Computed values

Compound  Case  Method  Remark  Result
AlMeCl2 adsorbed on Ir(111), with a quarter layer of O in fcc hollows (2×2)  molecular adsorbate, areal density 0.98 nm⁻²  rev-vdW-DF2  at best metastable, as a reacted form is lower in r2SCAN+rVV10  shortest bond from adsorbate Al to surface O 1.83 Å
amorphous InGaZnO₄ (a-InGaZnO₄)  O atom (bonded to 1 In, 1 Ga and 1 Zn; 3.02 Å from the defect) at an O vacancy holding one H (charge +1; as H on metal; the missing O was bonded to 2 In and 2 Zn; nearest metals In at 2.0 Å, Zn at 2.2 Å, Zn at 2.2 Å, In at 2.6 Å and Zn at 3.2 Å)  DFT-r2SCAN  not checked against measurements; a learned potential made the glass; without the cell's charged background, about 0.2 eV higher per unit of positive charge; with the core hole its sign may differ  initial-state O 1s binding-energy shift (relative to its element's mean in the defect-free film) 0.39 eV; initial-state O 1s binding-energy shift (relative to the same atom without the defect) 0.11 eV